Simulation summary

r²SCAN+rVV10 predicts that monoclinic TlAgHgBr₄ (space group #11) has an average Bader volume per Tl atom of 31.1 Å3, an average Bader volume per Ag atom of 21.6 Å3, an average Bader volume per Hg atom of 22.7 Å3 and an average Bader volume per Br atom of 32.7 Å3.
r2SCAN gives monoclinic Ca₈PtAu₂ (space group #12) an average Bader volume per Ca atom of 21.9 Å3, an average Bader volume per Pt atom of 67.8 Å3 and an average Bader volume per Au atom of 67.1 Å3.
r²SCAN+rVV10 gives TlAgHg2Cl8 (space group P-1) an average Bader volume per Tl atom of 18.3 Å3, an average Bader volume per Ag atom of 19.7 Å3, an average Bader volume per Hg atom of 21.5 Å3 and an average Bader volume per Cl atom of 29.2 Å3.
r2SCAN predicts that orthorhombic YFe₆Ga₆ (space group #71) has an average Bader volume per Y atom of 14.3 Å3, an average Bader volume per Fe atom of 12.8 Å3 and an average Bader volume per Ga atom of 15.6 Å3.
r2SCAN gives tetragonal CoCuGe (space group #129) an average Bader volume per Co atom of 10.9 Å3, an average Bader volume per Cu atom of 12.5 Å3 and an average Bader volume per Ge atom of 15.1 Å3.
r²SCAN+rVV10 gives trigonal CaPdCl₆ (space group #163) an average Bader volume per Ca atom of 13.1 Å3, an average Bader volume per Pd atom of 12.7 Å3 and an average Bader volume per Cl atom of 30.1 Å3.
r2SCAN predicts that tetragonal Rb₂AgNbO₄ (space group #82) has an average Bader volume per Rb atom of 25.6 Å3, an average Bader volume per Ag atom of 22.1 Å3, an average Bader volume per Nb atom of 11.8 Å3 and an average Bader volume per O atom of 17.6 Å3.
r2SCAN predicts that orthorhombic Rh₂SnSb (space group #31) has an average Bader volume per Rh atom of 18.3 Å3, an average Bader volume per Sn atom of 18.0 Å3 and an average Bader volume per Sb atom of 19.4 Å3.
r2SCAN gives orthorhombic SrAg₂GaSn (space group #44) an average Bader volume per Sr atom of 20.2 Å3, an average Bader volume per Ag atom of 24.4 Å3, an average Bader volume per Ga atom of 21.6 Å3 and an average Bader volume per Sn atom of 27.2 Å3.
r2SCAN predicts that orthorhombic Mg₁₄GaSn (space group #38) has an average Bader volume per Mg atom of 15.3 Å3, an average Bader volume per Ga atom of 38.3 Å3 and an average Bader volume per Sn atom of 48.9 Å3.
r²SCAN+rVV10 predicts that CsK2BP2 (space group C2/c) has an average Bader volume per Cs atom of 39.5 Å3, an average Bader volume per K atom of 23.5 Å3, an average Bader volume per B atom of 20.1 Å3 and an average Bader volume per P atom of 40.0 Å3.
r²SCAN+rVV10 gives tetragonal Sr₂Pt₄InBi₃ (space group #115) an average Bader volume per Sr atom of 20.0 Å3, an average Bader volume per Pt atom of 27.3 Å3, an average Bader volume per In atom of 21.2 Å3 and an average Bader volume per Bi atom of 25.2 Å3.
r²SCAN+rVV10 gives monoclinic SrCmI₄ (space group #15) an average Bader volume per Sr atom of 20.6 Å3, a ⟨V_Bader⟩(Cm) of 22.6 Å3 and an average Bader volume per I atom of 45.0 Å3.
r²SCAN+rVV10 gives Sr2AgSb2 (space group C2/m) an average Bader volume per Sr atom of 21.2 Å3, an average Bader volume per Ag atom of 27.0 Å3 and an average Bader volume per Sb atom of 42.9 Å3.
r2SCAN predicts that monoclinic Ni₃Rh₂Pt₄ (space group #12) has an average Bader volume per Ni atom of 10.2 Å3, an average Bader volume per Rh atom of 13.8 Å3 and an average Bader volume per Pt atom of 16.1 Å3.
r2SCAN predicts that triclinic AgRu₂(P₂O₇)₂ (space group #2) has an average Bader volume per Ag atom of 21.4 Å3, an average Bader volume per Ru atom of 11.1 Å3, an average Bader volume per P atom of 2.8 Å3 and an average Bader volume per O atom of 14.5 Å3.
r²SCAN+U+rVV10 predicts that CsTlFe2Cl6 (space group C2/c) has an average Bader volume per Cs atom of 38.7 Å3, an average Bader volume per Tl atom of 31.5 Å3, an average Bader volume per Fe atom of 13.7 Å3 and an average Bader volume per Cl atom of 33.4 Å3.
r²SCAN+rVV10 predicts that triclinic C₂H₆AuO₂PS₂ (space group #2) has an average Bader volume per Au atom of 27.2 Å3, an average Bader volume per H atom of 6.3 Å3, an average Bader volume per C atom of 9.2 Å3, an average Bader volume per P atom of 6.4 Å3, an average Bader volume per O atom of 14.3 Å3 and an average Bader volume per S atom of 29.1 Å3.
r2SCAN gives orthorhombic Rb₂LiAsO₄ (space group #36) an average Bader volume per Rb atom of 25.5 Å3, an average Bader volume per Li atom of 3.0 Å3, an average Bader volume per As atom of 8.0 Å3 and an average Bader volume per O atom of 17.9 Å3.
r2SCAN gives rhombohedral Sr₆YGa(BO₃)₆ (space group #148) an average Bader volume per Sr atom of 16.3 Å3, an average Bader volume per Y atom of 12.3 Å3, an average Bader volume per Ga atom of 7.0 Å3, an average Bader volume per B atom of 1.5 Å3 and an average Bader volume per O atom of 14.8 Å3.
r²SCAN+rVV10 predicts that triclinic C₁₆H₁₂N₈S₂ (space group #2) has an average Bader volume per C atom of 9.7 Å3, an average Bader volume per H atom of 5.6 Å3, an average Bader volume per N atom of 14.2 Å3 and an average Bader volume per S atom of 23.2 Å3.
r2SCAN predicts that orthorhombic NbIrZn (space group #63) has an average Bader volume per Nb atom of 13.2 Å3, an average Bader volume per Ir atom of 21.6 Å3 and an average Bader volume per Zn atom of 12.4 Å3.
r2SCAN gives orthorhombic BaNb₅O₁₃ (space group #57) an average Bader volume per Ba atom of 25.9 Å3, an average Bader volume per Nb atom of 9.4 Å3 and an average Bader volume per O atom of 14.0 Å3.
r²SCAN+rVV10 predicts that CsRb3Tl2Br6 (space group C2/m) has an average Bader volume per Cs atom of 38.9 Å3, an average Bader volume per Rb atom of 29.5 Å3, an average Bader volume per Tl atom of 34.9 Å3 and an average Bader volume per Br atom of 45.6 Å3.